{"formula": "gas-phase reaction AsH2(nPr) → AsH2 + nPr", "xc": "a collision-limit estimate on r²SCAN-D4//PBE0-D3(BJ)", "remark": "not checked against measurements", "log10 of an upper bound on the high-pressure rate constant in s⁻¹ (200 °C)": -6.6, "log10 of an upper bound on the high-pressure rate constant in s⁻¹ (300 °C)": -2.1, "log10 of an upper bound on the high-pressure rate constant in s⁻¹ (400 °C)": 1.1}
{"formula": "the gas-phase reaction [In(NMe2)3]2 → 2 In(NMe2)3", "xc": "a collision-limit estimate on PBE0-D3(BJ)", "remark": "not checked against measurements", "log10 of an upper bound on the high-pressure rate constant in s⁻¹ (200 °C)": -0.6, "log10 of an upper bound on the high-pressure rate constant in s⁻¹ (300 °C)": 3.0, "log10 of an upper bound on the high-pressure rate constant in s⁻¹ (400 °C)": 5.5}
{"formula": "gas-phase reaction Ta(NEt)H3 → Ta(NEt)H2 + H", "xc": "a collision-limit estimate on ωB97M-V//PBE0-D3(BJ)", "remark": "not checked against measurements", "log10 of an upper bound on the high-pressure rate constant in s⁻¹ (200 °C)": -20.3, "log10 of an upper bound on the high-pressure rate constant in s⁻¹ (300 °C)": -13.8, "log10 of an upper bound on the high-pressure rate constant in s⁻¹ (400 °C)": -9.3}
{"formula": "the gas-phase reaction ZrCl3(Me-amd) → ZrCl2(Me-amd) + Cl", "case": "Me-amd: N,N'-dimethylacetamidinato", "xc": "a collision-limit estimate on CCSD(T)//PBE0-D3(BJ)", "remark": "not checked against measurements", "log10 of an upper bound on the high-pressure rate constant in s⁻¹ (200 °C)": -34.1, "log10 of an upper bound on the high-pressure rate constant in s⁻¹ (300 °C)": -25.3, "log10 of an upper bound on the high-pressure rate constant in s⁻¹ (400 °C)": -19.1}
{"formula": "gas-phase reaction HfCl4(OH2) → HfCl4 + H2O", "xc": "a collision-limit estimate on ωB97M(2)//PBE0-D3(BJ)", "remark": "not checked against measurements", "log10 of an upper bound on the high-pressure rate constant in s⁻¹ (200 °C)": 9.4, "log10 of an upper bound on the high-pressure rate constant in s⁻¹ (300 °C)": 10.5, "log10 of an upper bound on the high-pressure rate constant in s⁻¹ (400 °C)": 11.3}
{"formula": "the gas-phase reaction Rh(hfac)(cod) → Rh(cod) + hfac", "case": "cod: 1,5-cyclooctadiene, hfac: hexafluoroacetylacetonato", "xc": "a collision-limit estimate on r²SCAN-D4//PBE0-D3(BJ)", "remark": "not checked against measurements", "log10 of an upper bound on the high-pressure rate constant in s⁻¹ (200 °C)": -29.9, "log10 of an upper bound on the high-pressure rate constant in s⁻¹ (300 °C)": -20.8, "log10 of an upper bound on the high-pressure rate constant in s⁻¹ (400 °C)": -14.4}
{"formula": "gas-phase reaction TaF(OH)4 → TaF(OH)3 + OH", "xc": "a collision-limit estimate on ωB97M-V//PBE0-D3(BJ)", "remark": "not checked against measurements", "log10 of an upper bound on the high-pressure rate constant in s⁻¹ (200 °C)": -33.1, "log10 of an upper bound on the high-pressure rate constant in s⁻¹ (300 °C)": -23.9, "log10 of an upper bound on the high-pressure rate constant in s⁻¹ (400 °C)": -17.4}
{"formula": "the gas-phase reaction In(NH2)3 → In(NH2)2 + NH2", "xc": "a collision-limit estimate on CCSD(T)//PBE0-D3(BJ)", "remark": "not checked against measurements", "log10 of an upper bound on the high-pressure rate constant in s⁻¹ (200 °C)": -14.5, "log10 of an upper bound on the high-pressure rate constant in s⁻¹ (300 °C)": -8.8, "log10 of an upper bound on the high-pressure rate constant in s⁻¹ (400 °C)": -4.8}
{"formula": "the gas-phase reaction LaCl3(NH3) → LaCl3 + NH3", "xc": "a collision-limit estimate on ωB97M-V//PBE0-D3(BJ)", "remark": "not checked against measurements", "log10 of an upper bound on the high-pressure rate constant in s⁻¹ (200 °C)": 4.3, "log10 of an upper bound on the high-pressure rate constant in s⁻¹ (300 °C)": 6.6, "log10 of an upper bound on the high-pressure rate constant in s⁻¹ (400 °C)": 8.2}
{"formula": "gas-phase reaction Rh(CO)4 → Rh(CO)3 + CO", "xc": "a collision-limit estimate on ωB97M-V//PBE0-D3(BJ)", "remark": "not checked against measurements", "log10 of an upper bound on the high-pressure rate constant in s⁻¹ (200 °C)": 9.6, "log10 of an upper bound on the high-pressure rate constant in s⁻¹ (300 °C)": 11.1, "log10 of an upper bound on the high-pressure rate constant in s⁻¹ (400 °C)": 12.2}
{"formula": "gas-phase reaction Si(NMe2) → Si + NMe2", "xc": "a collision-limit estimate on ωB97M(2)//PBE0-D3(BJ)", "remark": "not checked against measurements", "log10 of an upper bound on the high-pressure rate constant in s⁻¹ (200 °C)": -25.1, "log10 of an upper bound on the high-pressure rate constant in s⁻¹ (300 °C)": -17.8, "log10 of an upper bound on the high-pressure rate constant in s⁻¹ (400 °C)": -12.6}
{"formula": "gas-phase reaction BCl2(NHtBu) → BCl2 + NHtBu", "xc": "a collision-limit estimate on ωB97M-V//PBE0-D3(BJ)", "remark": "not checked against measurements", "log10 of an upper bound on the high-pressure rate constant in s⁻¹ (200 °C)": -40.4, "log10 of an upper bound on the high-pressure rate constant in s⁻¹ (300 °C)": -29.8, "log10 of an upper bound on the high-pressure rate constant in s⁻¹ (400 °C)": -22.4}
{"formula": "gas-phase reaction AlMe3(thf) → AlMe3 + THF", "case": "thf: tetrahydrofuran", "xc": "a collision-limit estimate on ωB97M(2)//PBE0-D3(BJ)", "remark": "not checked against measurements", "log10 of an upper bound on the high-pressure rate constant in s⁻¹ (200 °C)": 8.2, "log10 of an upper bound on the high-pressure rate constant in s⁻¹ (300 °C)": 9.9, "log10 of an upper bound on the high-pressure rate constant in s⁻¹ (400 °C)": 11.1}
{"formula": "gas-phase reaction Se(NiPr2)2 → Se(NiPr2) + NiPr2", "xc": "a collision-limit estimate on PBE0-D3(BJ)", "remark": "not checked against measurements", "log10 of an upper bound on the high-pressure rate constant in s⁻¹ (200 °C)": 4.6, "log10 of an upper bound on the high-pressure rate constant in s⁻¹ (300 °C)": 7.4, "log10 of an upper bound on the high-pressure rate constant in s⁻¹ (400 °C)": 9.4}
{"formula": "gas-phase reaction Mo(NEt2)4 → Mo(NEt2)3 + NEt2", "xc": "a collision-limit estimate on ωB97M-V//PBE0-D3(BJ)", "remark": "not checked against measurements", "log10 of an upper bound on the high-pressure rate constant in s⁻¹ (200 °C)": -8.3, "log10 of an upper bound on the high-pressure rate constant in s⁻¹ (300 °C)": -3.1, "log10 of an upper bound on the high-pressure rate constant in s⁻¹ (400 °C)": 0.6}
{"formula": "gas-phase reaction YCp2(iPr) → YCp2 + iPr", "xc": "a collision-limit estimate on PBE0-D3(BJ)", "remark": "not checked against measurements", "log10 of an upper bound on the high-pressure rate constant in s⁻¹ (200 °C)": -6.7, "log10 of an upper bound on the high-pressure rate constant in s⁻¹ (300 °C)": -2.0, "log10 of an upper bound on the high-pressure rate constant in s⁻¹ (400 °C)": 1.2}
{"formula": "the gas-phase reaction La(vinyl)3 → La(vinyl)2 + vinyl", "xc": "a collision-limit estimate on r²SCAN-D4//PBE0-D3(BJ)", "remark": "not checked against measurements", "log10 of an upper bound on the high-pressure rate constant in s⁻¹ (200 °C)": -14.8, "log10 of an upper bound on the high-pressure rate constant in s⁻¹ (300 °C)": -8.9, "log10 of an upper bound on the high-pressure rate constant in s⁻¹ (400 °C)": -4.8}
{"formula": "gas-phase reaction TaF4(OtBu) → TaF3(OtBu) + F", "xc": "a collision-limit estimate on ωB97M(2)//PBE0-D3(BJ)", "remark": "not checked against measurements", "log10 of an upper bound on the high-pressure rate constant in s⁻¹ (200 °C)": -46.5, "log10 of an upper bound on the high-pressure rate constant in s⁻¹ (300 °C)": -35.2, "log10 of an upper bound on the high-pressure rate constant in s⁻¹ (400 °C)": -27.3}
{"formula": "gas-phase reaction HfCl4(PMe3) → HfCl4 + PMe3", "xc": "a collision-limit estimate on ωB97M(2)//PBE0-D3(BJ)", "remark": "not checked against measurements", "log10 of an upper bound on the high-pressure rate constant in s⁻¹ (200 °C)": 7.0, "log10 of an upper bound on the high-pressure rate constant in s⁻¹ (300 °C)": 8.9, "log10 of an upper bound on the high-pressure rate constant in s⁻¹ (400 °C)": 10.3}
{"formula": "the gas-phase reaction In(CH2Ph)Cl2 → InCl2 + CH2Ph", "xc": "a collision-limit estimate on PBE0-D3(BJ)", "remark": "not checked against measurements", "log10 of an upper bound on the high-pressure rate constant in s⁻¹ (200 °C)": -2.8, "log10 of an upper bound on the high-pressure rate constant in s⁻¹ (300 °C)": 1.1, "log10 of an upper bound on the high-pressure rate constant in s⁻¹ (400 °C)": 3.8}
{"formula": "the gas-phase reaction [AlCl2(SH)]2 → 2 AlCl2(SH)", "xc": "a collision-limit estimate on r²SCAN-D4//PBE0-D3(BJ)", "remark": "not checked against measurements", "log10 of an upper bound on the high-pressure rate constant in s⁻¹ (200 °C)": 1.4, "log10 of an upper bound on the high-pressure rate constant in s⁻¹ (300 °C)": 4.7, "log10 of an upper bound on the high-pressure rate constant in s⁻¹ (400 °C)": 7.1}
{"formula": "the gas-phase reaction MnI3 → MnI2 + I", "xc": "a collision-limit estimate on r²SCAN-D4//PBE0-D3(BJ)", "remark": "not checked against measurements", "log10 of an upper bound on the high-pressure rate constant in s⁻¹ (200 °C)": 3.6, "log10 of an upper bound on the high-pressure rate constant in s⁻¹ (300 °C)": 5.6, "log10 of an upper bound on the high-pressure rate constant in s⁻¹ (400 °C)": 7.0}
{"formula": "gas-phase reaction ZnMe(NEt2) → Zn(NEt2) + Me", "xc": "a collision-limit estimate on CCSD(T)//PBE0-D3(BJ)", "remark": "not checked against measurements", "log10 of an upper bound on the high-pressure rate constant in s⁻¹ (200 °C)": -18.2, "log10 of an upper bound on the high-pressure rate constant in s⁻¹ (300 °C)": -11.8, "log10 of an upper bound on the high-pressure rate constant in s⁻¹ (400 °C)": -7.3}
{"formula": "gas-phase reaction NBr → N + Br", "xc": "a collision-limit estimate on ωB97M-V//PBE0-D3(BJ)", "remark": "not checked against measurements", "log10 of an upper bound on the high-pressure rate constant in s⁻¹ (200 °C)": -7.8, "log10 of an upper bound on the high-pressure rate constant in s⁻¹ (300 °C)": -3.9, "log10 of an upper bound on the high-pressure rate constant in s⁻¹ (400 °C)": -1.1}